1. amorphous GaZnO_x (Ga/Zn = 2/1), O atom (bonded to 2 Ga and 1 Zn; 3.98 Å from the defect) at interstitial H (charge -1; as H on metal; nearest metals Zn at 1.6 Å, Zn at 1.7 Å, Zn at 2.4 Å, Zn at 2.8 Å and Ga at 3.5 Å): DFT-r2SCAN (remark: not checked against measurements; a learned potential made the glass; usually not the lowest form at this charge; includes a lasting rearrangement of the glass; without the cell's charged background, about 0.2 eV higher per unit of positive charge; with the core hole its sign may differ) initial-state O 1s core-level shift (CLS) from the mean O binding energy in the defect-free film -0.39 eV, O 1s binding energy shift in the initial-state approximation, relative to the same atom without the defect 0.03 eV